crystal; symmetry; theory; formation energy [eV per atom]
Sr2CdIrO6; P21/c; r2SCAN meta-GGA; -1.93
monoclinic tantalum vanadium antimonide TaVSb4; Cm; r2SCAN meta-GGA; -0.13